Simulation summary

Cd1 Hg1 S4 Zn2 in No. 121; GLLB-SC; hole mass (harmonic mean over directions): 0.349 m_e
Cd1 Cu1 Na1 S2 in No. 156, at 4.5 gigapascals; PBEsol (remark: doubtful); hole mass (harmonic mean over directions): 0.264 m_e
Zn7Se6Te in R3m; vdW-DF; hole mass (harmonic mean over directions): 0.310 m_e
lithium hexafluorogermanate in No. 146; PBEsol (remark: doubtful); hole mass (harmonic mean over directions): 7.377 m_e
Ge3 Hf2 O9 Sn1 in No. 123, at 1.5 gigapascals; r²SCAN; hole mass (harmonic mean over directions): 1.654 m_e
C6H18BGaO in No. 14, at 0.5 gigapascals; r²SCAN+D3(BJ); hole mass (harmonic mean over directions): 3.807 m_e
C7H7NO2S4 in P21/c, at 2 GPa; rVV10 (remark: doubtful); hole mass (harmonic mean over directions): 4.585 m_e
C13H10N4O5 in No. 5, (010) biaxial strain, ε = -3%; r²SCAN+D3(BJ) (remark: doubtful); hole mass (harmonic mean over directions): 2.675 m_e
Ba1 Bi1 Br1 Ca1 in No. 166, same cell size and shape as BaCaSbBr; PBEsol; hole mass (harmonic mean over directions): 1.687 m_e; shear modulus (Hill average): 13.34 GPa; Young's modulus (Hill average): 35.23 GPa; elastic constant C11: 49.52 GPa; elastic constant C12: 29.12 GPa
Ag1 Sc1 Se1 Te1 in No. 10; r²SCAN; hole mass (harmonic mean over directions): 0.201 m_e
Cd1 S2 Se3 Zn4 in No. 44, (100)-plane biaxial strain: -3%, cell clamped out of plane; PBEsol+D3(BJ); hole mass (harmonic mean over directions): 0.299 m_e; energy relative to the unstrained cell: 22.30 meV/atom; mean in-plane stress, positive in tension: -6.008 GPa
C10H4F3NO2S in No. 14; LAK (remark: doubtful); hole mass (harmonic mean over directions): 4.924 m_e
In1 N4 Sc3 in No. 44; PBEsol; hole mass (harmonic mean over directions): 0.460 m_e; shear modulus (Hill average): 64.12 GPa; Young's modulus (Hill average): 170.2 GPa; Poisson's ratio (Hill average): 0.328; longitudinal speed of sound in a polycrystal: 7.304 km/s
C4H4Cl2HgN2O in No. 14, at 3 gigapascals; rVV10 (remark: doubtful); hole mass (harmonic mean over directions): 5.391 m_e
C8H6Br2N2 in Pca21; rVV10; hole mass (harmonic mean over directions): 1.603 m_e; shear modulus (Hill average): 5.63 GPa; Young's modulus (Hill average): 14.82 GPa; Poisson's ratio (Hill average): 0.316
As1 Co1 O4 in No. 30; r²SCAN+rVV10 (remark: doubtful: two programs disagree under rev-vdW-DF2); hole mass (harmonic mean over directions): 2.760 m_e; energy relative to the P2/m structure: -38.54 meV/atom
chalcopyrite CdSiAs2 in I-42d; PBEsol; hole mass (harmonic mean over directions): 0.103 m_e
BaCO3 in Pmmn; PBEsol (remark: doubtful); hole mass (harmonic mean over directions): 2.023 m_e
α-tungsten hexachloride, at 4.5 gigapascals; HLE17; hole mass (harmonic mean over directions): 0.932 m_e
Cu2 Se2 Te1 Ti1 in No. 44; LDA; hole mass (harmonic mean over directions): 0.601 m_e
orthorhombic bismuth selenide, (001)-plane biaxial strain: +1.5%, cell clamped out of plane; PBEsol (remark: doubtful); hole mass (harmonic mean over directions): 0.333 m_e [experiment: unstrained Bi2Se3 (R-3m): hole mass = 0.25 m_e (cyclotron mass, B perpendicular to c)]
Ca2AsI in P3m1, +2.25% shear strain between [0001] and [1-100]; r²SCAN+SOC (remark: doubtful); hole mass (harmonic mean over directions): 1.058 m_e
Lu2C2N4O in C2/c, on the lattice of La2C2N4O; PBEsol; hole mass (harmonic mean over directions): 1.384 m_e
C2 Hg1 N2 Se2 in No. 12, same cell size and shape as C2HgN2S2; r²SCAN+D3(BJ); hole mass (harmonic mean over directions): 0.808 m_e